DFT results

Crystal & System & Method & Remark & Result \\
\hline
polar orthorhombic (Pca21) Hf0.5Zr0.5O2 with Ce on 6.25% of the cation sites & stress-free, one quasi-random Hf15Zr15Ce2O64 cell, single domain, axis 1 the long one and 3 along the polarization as counted from fluorite & DFT (r2SCAN) & not checked against measurements & stiffness coefficient C11 357 GPa; stiffness coefficient C22 393 GPa; stiffness coefficient C33 385 GPa; stiffness coefficient C23 131 GPa; stiffness coefficient C13 108 GPa; stiffness coefficient C12 141 GPa \\
wurtzite ZnO doped with 25% Be on the cation sites & (0001) film, 0% biaxial strain, one Zn₃₆Be₁₂O₄₈ SQS, single-domain & DFT (r2SCAN) & not checked against measurements & stiffness coefficient C11 243 GPa; stiffness coefficient C12 129 GPa; stiffness coefficient C13 112 GPa; stiffness coefficient C33 248 GPa; stiffness coefficient C44 52 GPa \\
Li/Ti co-substituted wurtzite AlN with cation-site fractions of 4.17% Li and 8.33% Ti & 0 GPa, Al₄₂Ti₄Li₂N₄₈ quasirandom supercell, single configuration, one polar domain & r2SCAN+rVV10 & not checked against measurements & stiffness coefficient C11 367 GPa; stiffness coefficient C12 136 GPa; stiffness coefficient C13 114 GPa; stiffness coefficient C33 325 GPa; stiffness coefficient C44 112 GPa \\
Pca21-phase ZrO₂ with germanium on 3.12% of its cation sites and charge-uncompensated vacancies on 1.56% of its O sites & stress-free, one Zr₃₁GeO₆₃ SQS, monodomain, 1 = long axis, 3 = polarization direction with fluorite as the nonpolar reference & hybrid DFT (HSE06) & not checked against measurements & stiffness coefficient C11 333 GPa; stiffness coefficient C22 374 GPa; stiffness coefficient C33 368 GPa; stiffness coefficient C23 118 GPa; stiffness coefficient C13 91 GPa; stiffness coefficient C12 123 GPa \\
polar orthorhombic (Pca21) ZrO2 with Sr on 3.12% of the cation sites and compensating vacancies on 1.56% of the O sites & (111) film at +3% biaxial strain, one quasi-random Zr31SrO63 cell, single domain, axis 1 the long one and 3 along the polarization as counted from fluorite & DFT (r2SCAN) & not checked against measurements; the polar phase is strongly distorted & stiffness coefficient C11 175 GPa; stiffness coefficient C22 329 GPa; stiffness coefficient C33 342 GPa; stiffness coefficient C23 96 GPa; stiffness coefficient C13 36 GPa; stiffness coefficient C12 60 GPa \\
ZrO₂ in the polar orthorhombic Pca2_1 phase & single-domain (101) epitaxial film at -3% in-plane biaxial strain, 1 ∥ long axis, 3 ∥ polarization defined relative to the fluorite phase & DFT (r2SCAN) & not checked against measurements & stiffness coefficient C11 411 GPa; stiffness coefficient C22 365 GPa; stiffness coefficient C33 378 GPa; stiffness coefficient C23 130 GPa; stiffness coefficient C13 125 GPa; stiffness coefficient C12 180 GPa \\
Pca2_1 HfO₂:(La,Al) with 6.25% La and 6.25% Al on the cation sublattice and 3.12% charge-compensating V_O on the O sublattice & stress-free, one Hf₂₈La₂Al₂O₆₂ SQS, monodomain, 1 = long axis, 3 = polarization direction with fluorite as the nonpolar reference & r2SCAN+rVV10 & not checked against measurements; the polar phase is strongly distorted & stiffness coefficient C11 307 GPa; stiffness coefficient C22 363 GPa; stiffness coefficient C33 373 GPa; stiffness coefficient C23 128 GPa; stiffness coefficient C13 99 GPa; stiffness coefficient C12 122 GPa \\
HfO₂ in the polar orthorhombic Pca2_1 phase & single-domain (011) epitaxial film at -3% in-plane biaxial strain, 1 ∥ long axis, 3 ∥ polarization defined relative to the fluorite phase & DFT (PBEsol) & not checked against measurements & stiffness coefficient C11 469 GPa; stiffness coefficient C22 446 GPa; stiffness coefficient C33 410 GPa; stiffness coefficient C23 155 GPa; stiffness coefficient C13 155 GPa; stiffness coefficient C12 199 GPa \\
Sr-doped polar orthorhombic ZrO₂ (Pca2₁) with Sr on 9.38% of cation sites and charge-compensating vacancies on 4.69% of O sites & stress-free, one Zr₂₉Sr₃O₆₁ SQS, monodomain, 1 = long axis, 3 = polarization direction with fluorite as the nonpolar reference & DFT (r2SCAN) & not checked against measurements & stiffness coefficient C11 283 GPa; stiffness coefficient C22 327 GPa; stiffness coefficient C33 338 GPa; stiffness coefficient C23 119 GPa; stiffness coefficient C13 105 GPa; stiffness coefficient C12 119 GPa \\
wurtzite AlN with Ga on 16.7% of the cation sites and Y on 16.7% of the cation sites & stress-free, one quasi-random Al32Ga8Y8N48 cell, single domain & hybrid DFT (HSE06) & not checked against measurements & stiffness coefficient C11 309 GPa; stiffness coefficient C12 138 GPa; stiffness coefficient C13 116 GPa; stiffness coefficient C33 291 GPa; stiffness coefficient C44 93 GPa \\
Mg/V co-substituted wurtzite AlN with cation-site fractions of 33.3% Mg and 16.7% V & 0 GPa, Al₂₄Mg₁₆V₈N₄₈ quasirandom supercell, single configuration, one polar domain & hybrid DFT (HSE06) & not checked against measurements & stiffness coefficient C11 288 GPa; stiffness coefficient C12 123 GPa; stiffness coefficient C13 107 GPa; stiffness coefficient C33 195 GPa; stiffness coefficient C44 88 GPa \\
Bi-doped polar orthorhombic Hf₀.₅Zr₀.₅O₂ (Pca2₁) with Bi on 18.8% of cation sites and charge-compensating vacancies on 4.69% of O sites & stress-free, one Hf₁₃Zr₁₃Bi₆O₆₁ SQS, monodomain, 1 = long axis, 3 = polarization direction with fluorite as the nonpolar reference & DFT (r2SCAN) & not checked against measurements & stiffness coefficient C11 300 GPa; stiffness coefficient C22 283 GPa; stiffness coefficient C33 317 GPa; stiffness coefficient C23 124 GPa; stiffness coefficient C13 97 GPa; stiffness coefficient C12 133 GPa \\